DFT results

When the Y_{Sn} defect in rutile SnO2 [P4_2/mnm, No. 136] (charge 0, spin 1/2, about Cs symmetry, nucleus: Sn with 6 O at 2.06 to 2.08 Å, 4.74 Å from the atom with the most spin, mean of 2 alike) is calculated with PBEsol on HSE06 geometries (remark: the isotropic part lacks core polarization), the isotropic component of the tin-119 hyperfine tensor is 27.8 MHz and the anisotropic ¹¹⁹Sn hyperfine coupling constant b (A∥ = a + 2b) is -0.22 MHz.